1. Gd3Ni6Si2 (Im-3m, no. 229): r²SCAN net magnetization 0.0 μB per atom
2. LaBi2O4Cl (P4/mmm, no. 123): r²SCAN+rVV10 net magnetization 0.0 μB per atom
3. Sc3HfN4 (Cmmm, no. 65): r²SCAN net magnetization 0.0 μB per atom
4. Y3C2 (P-3m1): optB86b-vdW net magnetization 0.0 μB per atom